Computed values

When Ga₇InMg₁₆N₃₂P₈ [No. 8] is calculated with r2SCANh, the formation enthalpy is -0.97 eV atom⁻¹.

When HgMg₂Te₃ [No. 156] is calculated with r2SCAN+rVV10, the formation enthalpy is -0.73 eV atom⁻¹.

When Nd2Co3Al9 [Cmcm] is calculated with r²SCAN, the formation enthalpy is -0.49 eV atom⁻¹.

When Bi₂Hg [No. 164] is calculated with r2SCAN+rVV10, the formation enthalpy is 0.06 eV atom⁻¹.

We ran r²SCAN on PrAuIn [P-62m] and found that its formation enthalpy is -0.84 eV atom⁻¹.

We ran r2SCAN+U+rVV10 on AsCu₂O₇V [No. 2] and found that its formation enthalpy is -1.48 eV atom⁻¹.

When FeGa₅U [No. 123] is calculated with r²SCAN, the formation enthalpy is -0.31 eV atom⁻¹.

When Ce₃Rh₄ [No. 148] is calculated with r²SCAN, the formation enthalpy is -0.75 eV atom⁻¹.

We ran r²SCAN on CuPd₂Th₃ [No. 11] and found that its formation enthalpy is -0.54 eV atom⁻¹.

We ran r²SCAN on Co₈Hf₃Nb [No. 160] and found that its formation enthalpy is -0.20 eV atom⁻¹.

When ZnSnF4 [P-1] is calculated with r2SCAN+rVV10, the formation enthalpy is -2.52 eV atom⁻¹.

We ran r²SCAN on O₄Rb₃Ta [No. 121] and found that its formation enthalpy is -2.38 eV atom⁻¹.

We ran r2SCAN+rVV10 on InS₂Ta [No. 187] and found that its formation enthalpy is -1.02 eV atom⁻¹.

We ran r2SCAN+rVV10 on Cs₂N₂O₅ [No. 46] and found that its formation enthalpy is -1.09 eV atom⁻¹.

When Lu3Co2Ga3 [Cmcm] is calculated with r2SCAN+rVV10, the formation enthalpy is -0.51 eV atom⁻¹.

When LaMg6Ge2 [P4/mmm] is calculated with r²SCAN, the formation enthalpy is -0.34 eV atom⁻¹.

We ran r2SCAN0 on orthorhombic bismuth tantalate and found that its formation enthalpy is -2.42 eV atom⁻¹.

We ran r2SCAN+U+rVV10 on Br₁₆Cl₈Mo₇W [No. 8] and found that its formation enthalpy is -0.97 eV atom⁻¹.

When Ba₂GeIn₇ [No. 115] is calculated with r²SCAN, the formation enthalpy is -0.47 eV atom⁻¹.

We ran r2SCAN+rVV10 on Hg3OCl4 [P213] and found that its formation enthalpy is -0.76 eV atom⁻¹.

We ran r²SCAN on AuHf₈Mg₁₅O₃₂ [No. 1] and found that its formation enthalpy is -3.11 eV atom⁻¹.

We ran HSEsol on Ag₁₆Al₇Ga₈ScSe₃₂ [No. 82] and found that its formation enthalpy is -0.68 eV atom⁻¹.

When Li₃₂O₆₄SiTa₃₁ [No. 8] is calculated with r²SCAN, the formation enthalpy is -2.55 eV atom⁻¹.

We ran HSE on Bi₂O₃ (bismuth oxide) [No. 56] and found that its formation enthalpy is -1.11 eV atom⁻¹. When Bi2O3 (monoclinic, P21/c) is measured, the formation enthalpy is -574 kJ/mol, or -1.19 eV/atom (298 K).